Simulation summary

1. HfNi6Sb (P4/mmm), neutral Sb vacancy, 32-atom cell: GGA-PBEsol density of electronic states g(E) within roughly 0.4 eV on either side of the Fermi level 0.815 states/eV per atom